Computed values

crystal  space group  system  method  result
Cu5 La6 Sb8  I-4, no. 82  (001) surface plane  r²SCAN  surface energy 0.82 J/m^2
Al1 Ga2 Hf1  P-3m1, no. 164  (20-21) surface plane  r²SCAN  surface energy 0.75 J/m^2
AgCu2NbTe4  P-42m  (100) surface  r²SCAN+rVV10  surface energy 0.52 J/m^2
Be1 Ni1 W1  Imma, no. 74  (211) surface plane, non-spin-polarized  r²SCAN  surface energy 3.15 J/m^2
monoclinic TlGaS2  -  -  r²SCAN  V/N 25.2 Å³ per atom
Bi6 Cl2 Cs2 O3 S6  C2/m, no. 12  -  r²SCAN  magnetization M 0.00 μ_B/atom
O5 Sc1 Ti2  Cmcm, no. 63  -  r²SCAN  V/N 12.1 Å³ per atom
Cs2 Pt1 Zn1  P-3m1, no. 164  -  r²SCAN+rVV10  rigidity modulus 8 GPa; Young's modulus (Y) 21 GPa